DFT results

formula	system	functional	remark	log10 of the reaction probability per collision from the gas (300 °C, if the layer doesn't block it)
elementary step HCOOH* → COOH* + H* on the Ru(0001) surface precovered by 3.1 Me-amd nm⁻²	1.59 nm² cell, Me-amd: N,N'-dimethylacetamidinate	harmonic transition-state theory on RPBE//rev-vdW-DF2	any barrier to entering the layer is left out	-16.1